First-principles data

CrO2Cl2 (space group P21) by r²SCAN+rVV10 => density ρ 2.51 g/cc, E_hull (compound itself excluded from the hull) 94 meV atom⁻¹, cohesive energy per atom 3.75 eV/atom